the gas-phase reaction Co(tfac)3 → Co(tfac)2 + tfac, tfac: trifluoroacetylacetonato by PBE0-D3(BJ) → interatomic distance from cobalt to the oxygen atom of the leaving ligand in the reactant 1.873 Å, total WMBO to the leaving ligand 0.80, Bader charge of the leaving ligand in the reactant -0.53 e, electronic bond dissociation energy without fragment relaxation 326 kJ mol⁻¹
the gas-phase reaction Co(thd)3 → Co(thd)2 + thd, thd: 2,2,6,6-tetramethyl-3,5-heptanedionato by PBE0-D3(BJ) → interatomic distance from cobalt to the oxygen atom of the leaving ligand in the reactant 1.866 Å, total WMBO to the leaving ligand 0.80, Bader charge of the leaving ligand in the reactant -0.52 e, electronic bond dissociation energy without fragment relaxation 348 kJ mol⁻¹